DFT results

Compound  Symmetry  System  Theory  Remark  Work function [eV]
Rh8Al  I4/mmm  (110) surface, 22.7 Å film  DFT (PBEsol)  -  5.1
RuCoCu2Al5 (010)  Imm2, #44  12.3 Å film  DFT (r2SCAN)  doubtful  4.3
YSn3  -  (111)-oriented film, about 11 Å thick, with Pb for the outermost Sn  rev-vdW-DF2  -  3.9
BaLaPd2Sb2 (11-20)  P-3m1, #164  6.8 Å film  WC  -  3.5